Calculated properties

When K16LiV8Mn7H48 (R3m) is calculated with r2SCAN+rVV10, the volume per atom is 12.7 Å³ per atom.
When Au7Mo2Te4 (P-3) (no spin) is calculated with r2SCAN+rVV10, the ΔHf is -0.05 eV/atom.
We ran r2SCAN on HoMnB4 (Pbam) (remark: 4f moments left out) and found that its total magnetic moment per atom is 0.00 μB per atom.
When CrNb6O7 (R-3) is calculated with r2SCAN, the crystal density is 7.03 g/cm3, the energy relative to competing phases is 45 meV/atom, the crystal binding energy relative to isolated atoms is 6.57 eV/atom and the DOS at the Fermi level is 0.33 per eV per atom.
When Ga2Ge7 (Cmc2_1) is calculated with r2SCAN, the volume per atom is 22.7 Å³ per atom.
When ZrNbFe4 (F-43m) is calculated with r2SCAN, the site magnetic moment (max.) is 2.50 Bohr magnetons, the volume magnetization μ0M is 1.03 T, the unsigned degree of spin polarisation at EF is 24 % and the ferromagnetic stabilization energy relative to the lowest competing magnetic order is 68 meV per magnetic atom.
We ran r2SCAN+U on MnFeRuO6 (P312) and found that its K0 is 198 GPa.
When Ag2RhSiSe5 (Pnma) is calculated with r2SCAN+rVV10, the volume per atom is 22.8 Å³ per atom.
We ran r2SCAN on a (0001) slab of Mg3InN3 (R3m) (remark: may be polar) and found that its surface energy γ is 1.53 J/m^2.
When Nb3TeI6Br (P3m1) is calculated with rev-vdW-DF2, the ΔHf is -0.59 eV/atom.
When Ba4TaV3O12 (Immm) is calculated with r2SCAN (remark: the magnetic order is undecided), the site magnetic moment (max.) is 1.23 Bohr magnetons and the volume magnetization μ0M is 0.00 T.
We ran r2SCAN on VMo2Cr (P-3m1) and found that its site magnetic moment (max.) is 1.47 Bohr magnetons, its volume magnetization μ0M is 0.06 T and its unsigned degree of spin polarisation at EF is 17 %.